Calculated properties

| Formula | Case | Theory | Remark | Surface-normal component of the infrared intensity per cell [km/mol] |
|---|---|---|---|---|
| SiO2 (amorphous, surface OH: 4.1 nm⁻²) | band of the Si-O stretch of OH bonded to Si (the 3rd highest in wavenumber of 3 such; 2 modes per cell) at the reacting site after the step O-SiHCl2* + H2O → O-SiHCl(OH)* + HCl (earlier: SiHCl3 binds at O-H and loses Cl as HCl), 1.5 nm² cell | PBEsol | not checked against measurements; one small patch, and a learned potential made the glass; the product may have lower forms | 48 |